Calculated properties

Crystal & Theory & W$_{sep}$ [J m-2] & Minimum interfacial distance [Å] & Interfacial dipole [eV] \\
\hline
TlSe(110)/MgAl$_{2}$Se$_{4}$(0001) & r2SCAN+rVV10 & 0.20 & 3.72 & 0.05 \\